Calculated properties

Calculations on IrMo$_2$Rh (Pmmm, No. 47) with DFT-r2SCAN yield a total EPC strength λ of 0.383 and an electron MFP at 300 K of 12.19 nm.
Calculations on Cs$_2$PbSb$_2$ (Ibam, No. 72) with DFT-HSE06 yield a formation energy of -0.4 eV/atom.
Calculations on Pd$_3$S$_3$Se$_2$Te (P3m1, No. 156) with r2SCAN+rVV10+SOC yield a cell volume per atom of 19 Å^3/atom.
Calculations on CTaV$_2$ (Cmcm, No. 63) with vdW-DF3-opt2 yield a formation energy of -0.4 eV/atom.
With DFT-HSE06, we obtain for SiV$_5$ (Cmmm, No. 65) (at 4.5 GPa) a cell volume per atom of 13 Å^3/atom.
With DFT-PBEsol, we obtain for Cu$_2$VZn (P4/mmm, No. 123) a c$_{13}$ of 140.6 GPa, a c$_{33}$ of 207.5 GPa, a c$_{44}$ of 104.7 GPa, an orientationally averaged unscreened plasma frequency of 6.313 eV, a ħω_p,ab of 7.002 eV and a free-carrier plasma energy in the c direction of 4.636 eV.
With PET-MAD-S 1.6 (machine-learned potential), we obtain for Cu2HgGeSSe3 (Cm) a cell volume per atom of 22 Å^3/atom.
With GW (G0W0@HSE06), we obtain for AsAuRb$_2$ (Cmcm, No. 63) a computed minimum vertical band gap of 1.968 eV.
With PET-MAD-S 1.6 (machine-learned potential), we obtain for BaIInO$_6$ (P312, No. 149) a bulk modulus K of 85 GPa.
With DFT-PBEsol, we obtain for C$_2$NiY (Amm2, No. 38) (remark: without LO-TO splitting) a highest-frequency Γ mode without LO–TO splitting of 1358 1/cm.
With DFT-r2SCAN, we obtain for AlCoIrTa (R3m, No. 160) a computed band gap of 0.5 eV.
Calculations on As$_2$SeTe$_2$ (R$\bar{3}$m, No. 166) with SCAN yield a computed band gap of 0.5 eV. In experiments on As2SeTe2 (amorphous), the optical gap is 0.83 eV (298 K, photon energy where absorption coefficient is about 8 cm-1, optical transmission).
Calculations on CsAgPo (P4/nmm) with DFT (LDA) yield a computed minimum vertical band gap of 0.294 eV.
Calculations on Cd$_4$Li$_5$ (P$\bar{3}$m1, No. 164) with AM05 (remark: doubtful: it includes the strain energy of another functional's geometry) yield a formation energy of -0.2 eV/atom.
Calculations on LiTlRuH6 (P312) with DFT-r2SCAN yield a crystallographic density D$_x$ of 5.556 g/cc, a ⟨d$_{NN}$⟩ of 1.782 Å, an a-axis lattice constant of 4.788 Å, a cell parameter along the c axis of 4.794 Å and an average distance from the Tl site to its 6 nearest neighbors of 2.432 Å.
With DFT-r2SCAN, we obtain for C$_2$Sc$_4$SeSn (P$\bar{6}$m2, No. 187) a phonon-induced electrical resistivity parallel to the basal plane at 300 K of 33.64 uOhm cm, a total EPC strength λ of 0.460 and an electron MFP at 300 K of 8.330 nm.